Computed values

## monoclinic Ni2PdPt (Cm), neutral Pd vacancy (V_Pd), 36-atom cell
r2SCAN meta-GGA results
average outward displacement of the defect's nearest neighbors: -0.057 Å
largest displacement magnitude among host-lattice atoms: 0.088 Å

## CaLaCuTe3 (Cmcm), Li substituting for Cu, 1 in 6
r2SCAN+D4 results
ΔE_sub: -1.52 eV